Simulation summary

WFe3Si2 [P4/mmm], -0.75% uniaxial strain along [100]; r²SCAN (remark: without LO-TO splitting); ω_max(Γ): 472 cm⁻¹
Pt7In [Fm-3m, #225]; PBEsol (remark: without LO-TO splitting); ω_max(Γ): 205 cm⁻¹
Hg2Zn4TeSSe4 [C2, #5], shear strain of +2.4% between the [100] and [010] directions; Stillinger-Weber (force field) (remark: without LO-TO splitting); ω_max(Γ): 410 cm⁻¹
ZnSnO3 [Amm2]; rigid-ion Morse (force field) (remark: without LO-TO splitting); ω_max(Γ): 813 cm⁻¹